First-principles data

Nb on Ge's site in Ge4SeS3 (P-1) (an ordered alloy, on the 2i site with 3 S neighbours at a mean 2.44 Å) was studied in r2SCAN+rVV10 (remark: the spin is unsure), where its Nb site-projected magnetic moment inside the PAW augmentation sphere, defect charge +1 equals 1.36 μ_B, its Nb site-projected magnetic moment inside the PAW augmentation sphere, defect charge 0 equals 1.73 μ_B, its Nb site-projected magnetic moment inside the PAW augmentation sphere, defect charge -1 equals 1.33 μ_B and its Nb site-projected magnetic moment inside the PAW augmentation sphere, defect charge -2 equals 0.74 μ_B.

Within r2SCAN, a Nb-for-Si substitution in HfSiO₄ (I4₁/amd) (remark: the spin is unsure) is found to have a Nb site-projected magnetic moment inside the PAW augmentation sphere, defect charge -1 of 1.31 μ_B and a Nb site-projected magnetic moment inside the PAW augmentation sphere, defect charge -4 of 0.54 μ_B.